Computed values

With PBE, we obtain for IrLi2 (P6/mmm, hexagonal) a computed E_gap of 0.00 eV.

Calculations on SnSe grown at 700 °C (anion share 1) with Na at a doping level of 10^19.1 cm⁻³ with our DFT code (r²SCAN) yield a base-10 logarithm of the hole concentration per cm³ of 20.40, an EA − EV of 0.00104 eV and a supersaturation Δμ of -0.409 eV.

Calculations on wurtzite MgSe (P63mc) with HSE06 yield a computed direct band gap of 3.64 eV and a computed band gap including spin-orbit coupling of 3.52 eV. As measured, MgSe (zinc blende, F-43m) has a band gap of 4.05 eV (300 K).

With r2SCAN, we obtain for the (0001) surface of KTh2PaAs4 (R-3m) (another cut) a specific surface energy of 0.76 J m-2.

With r2SCAN, we obtain for Pt3Lu2Pr3 (P6_3/mcm, hexagonal) a formation energy per atom of -1.00 eV/atom.

With VASP (PBE, initial state), we obtain for the H2N–Si–Si(NH)–Cl surface dimer under +1.5% strain a N 1s chemical shift of -0.41 eV.

With VASP (PBEsol with hybrid band edges), we obtain for GaAs with 50% GaSb, doped with 10^16.4 cm⁻³ Cd, grown at 550 °C with anion share 0.3 (remark: an upper limit) a base-10 logarithm of the compensating charge per cubic centimeter of 12.

Calculations on γ′-AlPt3 with PBE yield an atomic volume of 15.1 Å³ per atom.

Calculations on Ir8Lu7La (P4/mmm, tetragonal) with r2SCAN yield a formation energy per atom of -0.95 eV/atom.

Calculations on Bi2Ni2Pr (P4/nmm, tetragonal) with r2SCAN (remark: 4f moments left out) yield a net magnetic moment μ of 0.00 μB per atom.

Calculations on CoSi2 on Si, type A, 2/3 B in plane 2, doped to 3 × 10²⁰ cm⁻³ with PBE yield a W_sep of 2.75 J m-2.

With HSE06, we obtain for YCsSe2 (P6_3/mmc, hexagonal) a computed direct band gap of 3.49 eV.